InGaZnO₄ (amorphous), O atom (bonded to 2 Ga and 1 Zn; 2.63 Å from the defect) at an O vacancy holding one H (charge +1; as H on metal; the missing O was bonded to 1 In, 2 Ga and 1 Zn; nearest metals Ga at 1.8 Å, Zn at 2.1 Å, In at 2.3 Å, Ga at 2.3 Å and Ga at 3.4 Å); r²SCAN (remark: such values missed their lab check; a learned potential made the glass); quadrupole coupling C_Q of ¹⁷O: 5.86 MHz; field-gradient asymmetry η: 0.76